crystal & case & functional & remark & result \\
\hline
α-cristobalite SiO2(101) with 4.9 single silanols per nm² & reaction O-H* + SiMe3(OMe) → O-SiMe2(OMe)* + CH4 (first ligand exchange), 1.63 nm² cell & ωB97M-V//r²SCAN+rVV10 with a CCSD(T) cluster correction & r2SCAN+rVV10 missed its lab check on barriers & activation energy from the adsorbed state 2.16 eV; apparent barrier referenced to separated reactants 1.35 eV; reverse reaction barrier relative to the adsorbed product state 3.46 eV \\
otherwise hydrogen-covered silicon (001)-(2×1) surface with SB steps in the rebonded configuration & reaction GeH3* + H* → GeH2* + H2(g) (elimination from an adsorbed fragment; the group's H leaves with the other site's H, and its Ge atom bonds to that site) at two neighbouring rebonded atoms at a step's foot (Si-GeH3 and Si-H), 4.73 nm² cell & HSE06-D3(BJ)//r²SCAN+rVV10 & not checked against measurements & forward activation energy 2.77 eV; reverse reaction barrier relative to the adsorbed product state 1.73 eV \\